Calculations on TaF5* on Al-terminated Al3Ta(110) precovered by C2H5* at 2.9 nm⁻² (supercell area of 1.4 nm²) with rev-vdW-DF2 yield a shortest adsorbate-surface Ta-Ta bond length of 2.70 Å, a d(Ta_ads–Al_surf), shortest of 2.97 Å, a d(F_ads–Al_surf), shortest of 1.80 Å and a length of the longest Ta-F bond within the adsorbed species of 2.21 Å.